According to ωB97X, ordered PbS₀.₂₅Se₀.₅Te₀.₂₅ (No. 123) has a calculated band gap of 4.23 eV. According to DFT-PBEsol, CuZnHgBS₄ (No. 82) has a bulk modulus of 92 GPa.